rearranged form of amorphous SiO2 with F, recoil ejection of SiF from the surface, kick along the outward normal to the group SiF as a whole, which has 3 Si-O bonds to the surface and whose Si lies 1.22 Å below the highest atom, 1.45 nm² cell at 0 K, one trajectory after a recoil of 23.14 eV, the departing fragment being the kicked atoms with any ligands that hung on them, less any that have broken away by r2SCAN molecular dynamics (remark: a learned potential made the glass) => rise of the departing fragment at a time of 72.21 fs 3.53 Å, rise of the departing fragment at a time of 102.9 fs 4.03 Å, rise of the departing fragment at a time of 136.59 fs 4.50 Å
lone Zr atom on a substrate-free pristine GaSe single layer by r2SCAN+rVV10 (remark: this method missed its lab check; may not be converged; the atom pulls one of the sheet's from its place) => E_ads at the most favorable site, referenced to the isolated atom, positive for binding 4.67 eV, transition-state energy for penetration relative to the free atom -2.49 eV, relative energy of the deepest site (zero: Zr atom in its bulk) 1.29 eV, ETS for penetration vs. bulk Zr 3.47 eV
Ge–H bond oxidation in GeH₃-H by aqueous ClO⁻, one-step oxidation pathway at c_etchant = 1 M, model with 3 additional explicit H₂O by LC-ωPBE-D3(BJ)/SMD//B3LYP-D4 (remark: this method missed its lab check; the change with temperature is unreliable; B3LYP-D4 and ωB97M-V disagree, so the saddle may be misplaced; only the oxidant's O transfer was searched, and its Cl transfer may be much faster; ωB97M-V's barriers for Ge and SiGe are far above those from measured etch rates) => log10(k_Eyring/s⁻¹) per bond at 80 °C with 1 mol/L etchant -12.1
baddeleyite-type hafnium(IV) oxide, complex of a zirconium dopant on a hafnium site and a zirconium dopant on a hafnium site, charge 0, atom: Zr with 7 O at 2.05 to 2.26 Å, part of the defect by PBEsol ΔSCF on r2SCAN geometries (remark: such values missed their lab check, which had only other elements) => Zr 3d BE shift referenced to the zirconium-on-hafnium defect with charge 0 0.00 eV
cubic yttrium sesquioxide in Ia3̄, chlorine dopant on an oxygen site, charge -1, spin 1, about C1 symmetry, nucleus: Y with 5 O at 2.18 to 2.45 Å and 1 Cl at 2.66 Å, with the most spin by r2SCAN on HSE06 geometries (remark: hardly checked against measurements for such a metal; the orbital term is left out, and may be large; the isotropic part lacks core polarization) => isotropic HFCC of ⁸⁹Y -41.9 MHz, anisotropic ⁸⁹Y hyperfine parameter b (A∥ = a + 2b) -2.46 MHz
wurtzite ZnO with Hf on 2.08% of the cation sites and compensating vacancies on 2.08% of the cation sites, stress-free, one quasi-random Zn46HfO48 cell, uniform polarization reversal through the layered hexagonal structure by DFT-LDA (remark: not checked against measurements) => transition-state energy for polarization switching, relative to the initial polar state 91.0 meV per formula unit, end-point energy difference of the switching path (final minus initial) at fixed dopant arrangement 0.1 meV per formula unit, Ps = ΔP/2 along the c axis 83.3 μC cm⁻²
the reaction Al(Me-amd)I* → Al(Me-amd)* + I* on Al/Cu-terminated θ-CuAl2(101), Me-amd: N,N'-dimethylacetamidinate by rev-vdW-DF2 (remark: this method puts whole depositions too far uphill) => surface reaction energy ΔE, each adsorbate in its own cell -0.10 eV
amorphous oxide of In and Zn in the atomic ratio 2:1, In atom (bonded to 4 O; to 5 O without the defect; 2.37 Å from the defect) at an O vacancy (charge +2; the missing O was bonded to 4 In and 1 Zn; nearest metals Zn at 2.3 Å, In at 2.4 Å, In at 2.4 Å, In at 2.5 Å and In at 2.8 Å) by HSE06 on r2SCAN geometries (remark: such values missed their lab check, which had only other elements; a learned potential made the glass; includes a lasting rearrangement of the glass; the sign means little, as η is near 1) => ¹¹⁵In NQCC (C_Q) -290 MHz
alpha-aluminum(III) oxide, complex of an interstitial hydrogen atom and a silicon dopant on an aluminum site, net spin moment: 0 μB for charge 0, 1 μB for charge -1 by HISS (remark: such values missed their lab check) => PL FWHM (0 K, hole capture, initial charge -1) 0.88 eV
B diffusion into the W(110) surface, B areal density 1.8 nm⁻², initial state: most stable surface site, final state: most stable subsurface site no deeper than 2.15 Å by rev-vdW-DF2 + harmonic transition-state theory (remark: not checked against measurements; a lower route may have been missed) => log₁₀ rate constant (s⁻¹) at 200 °C -14.7, log₁₀ rate constant (s⁻¹) at 300 °C -9.9, log₁₀ rate constant (s⁻¹) at 400 °C -6.5
reaction MoCl₄* + SiCl₃* → MoCl₃* + SiCl₄* on the Si-terminated Mo₅Si₃(110) surface by RPBE//rev-vdW-DF2 (remark: a bond is so stretched that an adsorbate may be little more than its pieces; close to its periodic image, so may depend on the cell's size; the barrier may be far too high, as the path may not begin at the reactant's lowest pose; the path's real top is probably higher; only an estimate, as no saddle converged) => activation barrier from reactants adsorbed at infinite separation 2.18 eV
GaN (101̄0) slab with every top Ga bonded to one OH and every top N to one H, plus 1.0 adsorbed HF per nm², A = 0.99 nm² per surface cell by r2SCAN+rVV10 (remark: a rebuilt layer, which a real surface needn't reach; from a provisional projection) => ⟨ICOHP⟩ of F–Ga bonds, added F bound to 1 Ga -6.87 eV, ICOBI-derived mean bond order of F–Ga bonds formed by added F having 1 Ga in the first coordination shell 0.62